DFT results

HSE06 hybrid DFT gives a complex of a substitutional Sb atom and a substitutional Zn atom (SbSi–ZnSi) in Si (in its lowest form at each charge) a formation energy change ΔE_form of the defect in charge state 0 for a -1.5% hydrostatic change in cell volume of 128 meV, a formation energy change ΔE_form of the defect in charge state 0 for a +1.5% hydrostatic change in cell volume of -127 meV, a change in defect formation energy at -2% biaxial strain in the (001) plane, most favorable orientation, charge state 0 of 125 meV, a change in defect formation energy at +2% biaxial strain in the (001) plane, most favorable orientation, charge state 0 of -283 meV, a strain-induced shift in formation energy for the lowest-energy defect orientation, uniaxial stress along [110], -1% strain, q = 0 of -2 meV and a strain-induced shift in formation energy for the lowest-energy defect orientation, uniaxial stress along [110], +1% strain, q = 0 of -83 meV.
HSE06 hybrid DFT predicts that La on Hf's site next to Sn on Hf's site in monoclinic HfO2 (P21/c) (in its lowest form at each charge) (remark: the supercell may bias an open shell's anisotropy; not checked against measurements) has a formation energy change ΔE_form of the defect in charge state 0 for a -1.5% hydrostatic change in cell volume of 284 meV, a formation energy change ΔE_form of the defect in charge state 0 for a +1.5% hydrostatic change in cell volume of -305 meV, a strain-induced shift in formation energy under -2% in-plane biaxial strain on (001), charge state q = 0 of 373 meV, a strain-induced shift in formation energy under +2% in-plane biaxial strain on (001), charge state q = 0 of -410 meV, a formation energy change ΔE_form of the defect in charge state 0 (uniaxial stress ∥ [100], -1% strain) of 56 meV and a formation energy change ΔE_form of the defect in charge state 0 (uniaxial stress ∥ [100], +1% strain) of -67 meV.